| crystal | system | theory | remark | common logarithm of the forward reaction rate coefficient (per second, from the adsorbed state) at 250 °C |
|---|---|---|---|---|
| amorphous HfO2 with 6.7×10¹⁴ OH/cm² | reaction MoOCl4 → MoOCl4* (in which the surface's O-H bond parts), 1.19 nm² supercell, gas pressure 10 Pa | transition-state theory on HSE06-D3(BJ)//r²SCAN+rVV10 | r2SCAN+rVV10 missed its lab check on sticking probabilities; a structure isn't fully relaxed; includes a rearrangement of the surface; its electronic state is in doubt; one patch of a glass that a learned potential made; other bonds change too; with estimated vibrations | -7.1 |
| clean (111) facet of Cu | reaction RuO4 → RuO4* (between the inhibitors) at a full inhibitor layer of octylphosphonic acid (bound by OctPO3H2 → PC8H18O3* + ½ H2; 5.4 per nm²), less one molecule per cell,, 1.48 nm² supercell, gas pressure 10 Pa | transition-state theory on optB88-vdW//r²SCAN+rVV10 | not checked against measurements; from a constrained structure, not a true saddle; the inhibitors move aside, over an unknown barrier; the reference layer relaxed to a lower form; the top may be a constrained point on the way into the layer; with estimated vibrations | 7.5 |